Formula	Symmetry	Functional	Result
MgPdBi2	Cmcm	r²SCAN+rVV10	calculated band gap 0.00 eV
InGaSe	P-3m1	r²SCAN+rVV10	energy of formation -0.39 eV/atom
MgCr3Te6	P-31m	DFT-r2SCAN	largest atomic moment 3.44 μB; magnetisation 0.37 T; size of the spin polarisation at Fermi level 80 %; lead of parallel spins over the best other order 60 meV per magnetic atom
Ni2MoO5	I41/amd	DFT-r2SCAN	energy of formation -1.55 eV/atom
Bi4Te5	P-3m1	r²SCAN+rVV10	volume 34.1 Å³/atom
IrO2	Pa-3	DFT-r2SCAN	shear modulus 158.8 GPa; Young's modulus 409 GPa
B17C5	P1	DFT-HSE06	calculated least direct gap 4.17 eV
WFe5P3	Amm2	DFT-r2SCAN	energy of formation -0.27 eV/atom